Calculated properties

Mg-La-Co compound Mg3La4Co2 [P2/m], neutral La monovacancy (VLa) (15-fold site), relative to the pure elements, supercell of 36 atoms by r2SCAN meta-GGA -> E_form 2.40 eV
Si3C4 [Imm2], N substituting for C (NC) (site 6 of 8), x_N = 12.5% by r2SCAN meta-GGA -> a 2.883 angstrom, b-axis lattice constant 3.007 angstrom, c lattice constant 31.45 angstrom, mean dopant-site bond length (CN = 4) 2.022 angstrom, relative change in mean atomic volume -0.714 %
Ta-Nb-Mo compound TaNbMo2 [Cmm2] by r²SCAN+SOC -> N(E) within ~0.2 eV of EF 0.681 states/eV per atom, avg. Fermi velocity vF 5.841 10⁵ m/s
Ba-Sr-Pt compound Ba3SrPt3 [R-3], neutral Sr monovacancy (VSr), 28-site supercell by GGA-PBEsol -> N(E) within ~0.4 eV of EF 0.476 states/eV per atom